1. InGa4AlAs6 (P3m1): TASK direction-averaged hole mass m_h (harmonic mean) 0.251 m_0
2. MoPb3O6 (R-3): DFT-r2SCAN direction-averaged hole mass m_h (harmonic mean) 0.540 m_0
3. YFr3F6 (I4/m): DFT-PBEsol (remark: doubtful: two programs disagree under PBEsol) direction-averaged hole mass m_h (harmonic mean) 3.931 m_0
4. Sc2O2S (P-3m1): r²SCAN+rVV10 direction-averaged hole mass m_h (harmonic mean) 0.720 m_0
5. Bi3Cd2Ca2K4Sb (Fmm2): DFT (LDA) (remark: doubtful) direction-averaged hole mass m_h (harmonic mean) 0.181 m_0
6. KAsTe2 (R3m): AK13 direction-averaged hole mass m_h (harmonic mean) 1.149 m_0
7. ordered HgI2Br0.5Cl0.5 (P1): rVV10 (remark: doubtful) direction-averaged hole mass m_h (harmonic mean) 1.369 m_0
8. GaB2N2P (I-4m2): PBEsol+D3(BJ) direction-averaged hole mass m_h (harmonic mean) 0.338 m_0
9. ordered Mg0.5Cd0.25Zn0.25O (Cm): r²SCAN-L direction-averaged hole mass m_h (harmonic mean) 0.943 m_0
10. Ga2Al5As5P2 (R3m): DFT-PBEsol direction-averaged hole mass m_h (harmonic mean) 0.240 m_0, Voigt–Reuss–Hill shear modulus 42.33 GPa, E_VRH 106.9 GPa, C11 138.9 GPa, C12 46.41 GPa
11. RbNa2H2F (I4/mmm): DFT-r2SCAN direction-averaged hole mass m_h (harmonic mean) 1.729 m_0
12. RbAsTe2 (R3m): AK13 (remark: doubtful) direction-averaged hole mass m_h (harmonic mean) 1.460 m_0
13. Ga2CuAgS2Te2 (C2): optPBE-vdW (remark: doubtful: the gap is so narrow that the bands may be inverted) direction-averaged hole mass m_h (harmonic mean) 0.109 m_0
14. Al3AgCu2S6 (C2): r²SCAN+D3(BJ)-ATM direction-averaged hole mass m_h (harmonic mean) 0.729 m_0
15. ordered SnS0.4Se0.4Te0.2 (R3m): DFT-r2SCAN (remark: doubtful: the gap is so narrow that the bands may be inverted) direction-averaged hole mass m_h (harmonic mean) 0.272 m_0
16. Ag2Cs3Cl2Br3 (I4/mmm): r²SCAN+D4 direction-averaged hole mass m_h (harmonic mean) 1.410 m_0
17. Sc4Al3InO12 (P-1): DFT-r2SCAN direction-averaged hole mass m_h (harmonic mean) 1.870 m_0, highest zone-center phonon frequency of the computed cell 726.6 cm-1
18. ordered Mg0.25Zn0.5Cd0.25S0.5Se0.5 (Pm): DFT-r2SCAN direction-averaged hole mass m_h (harmonic mean) 0.415 m_0, highest zone-center phonon frequency of the computed cell 345.8 cm-1, energy of mixing ΔE_mix (reference states: MgCd3S2Se2 and MgZn3S2Se2, both in space group Pm) -1.104 meV per atom
19. Li2NaP (R3m): SG4 (remark: doubtful) direction-averaged hole mass m_h (harmonic mean) 0.344 m_0
20. ordered In0.2Ga0.8P0.8Sb0.2 (Cm): DFT-r2SCAN (remark: doubtful) direction-averaged hole mass m_h (harmonic mean) 0.189 m_0
21. Hf2GeS4Se2 (Cm): N12 direction-averaged hole mass m_h (harmonic mean) 0.378 m_0
22. SnZnLi2Te4 (I-42m): DFT-r2SCAN direction-averaged hole mass m_h (harmonic mean) 0.352 m_0
23. CdPb3Se2Te2 (R-3m): rev-vdW-DF2 direction-averaged hole mass m_h (harmonic mean) 0.305 m_0
24. SnHgAg2S2TeSe (P1): HLE17 (remark: doubtful) direction-averaged hole mass m_h (harmonic mean) 0.262 m_0